We ran r2SCAN meta-GGA on Nb2ZrN3 (P2/m, #10) (lattice parameters set to Hf2ZrN3 values) and found that its mean nearest-neighbour distance is 2.244 Å and its ⟨d⟩ from the Nb site to its 6 NNs is 2.265 Å.

We ran GGA-PBE on a freestanding sheet of MgSnBr6 and found that its mean nearest-neighbour distance is 2.664 Å, its thickness d from the bottommost to the topmost atom is 3.081 Å, its unit-cell parameter a is 6.809 Å and its ⟨d⟩ from the Mg site to its 6 NNs is 2.698 Å.

We ran GGA-PBE on AgBiTa4O12 (P-1, #2) (lattice parameters set to AgBiV4O12 values) and found that its mean nearest-neighbour distance is 1.892 Å and its ⟨d⟩ from the Ta site to its 5 NNs is 1.949 Å.

We ran GGA-PBE on CaAl2TiO6 (I-42m, #121) (lattice parameters set to SrAl2TiO6 values) and found that its mean nearest-neighbour distance is 1.969 Å and its ⟨d⟩ from the Ca site to its 20 NNs is 2.881 Å.

When a sheet of Sn6MgZnO8 (+2% biaxial strain in its plane) is calculated with GGA-PBEsol, the mean nearest-neighbour distance is 2.115 Å, the thickness d from the bottommost to the topmost atom is 2.330 Å, the d_min(O–first shell) is 1.997 Å and the distance from O to its farthest first-shell neighbor is 2.267 Å.

When W2SSe3 (P2/m, #10) (under biaxial strain of +2% in the (001) plane, other dimensions fixed) is calculated with PBE+D3(BJ), the mean nearest-neighbour distance is 2.484 Å, the d_min(S–first shell) is 2.418 Å and the distance from S to its farthest first-shell neighbor is 2.427 Å.

When HfZrGe2O8 (Pmm2, #25) (lattice parameters set to HfZrTi2O8 values) is calculated with GGA-PBEsol, the mean nearest-neighbour distance is 1.965 Å and the ⟨d⟩ from the Ge site to its 4 NNs is 1.934 Å.

When AlScTa2O8 (P2, #3) (+3% [001] uniaxial strain, lateral dimensions fixed) is calculated with GGA-PBEsol, the mean nearest-neighbour distance is 1.947 Å, the d_min(Sc–first shell) is 2.063 Å and the distance from Sc to its farthest first-shell neighbor is 2.137 Å.